Q: What does PBEsol give for a (11-20)-oriented Ba2TlPCl2 surface in P-6m2, no. 187 (6.7-Å-thick slab)?
A: The electron affinity χ is 2.57 eV.

Q: What does r²SCAN+D3(BJ)-ATM give for a neutral zinc-site vacancy (VZn) in a sheet of ZnBr2 (36 atoms per supercell)?
A: The electron affinity χ is 5.60 eV.